formula  space group  method  energy of formation [eV/atom]
Si4C3Ge  Amm2  PET-MAD-S 1.6 (machine-learned potential)  0.15
Sr2TaSnO6  P4/mmm  DFT (PBE)  -2.52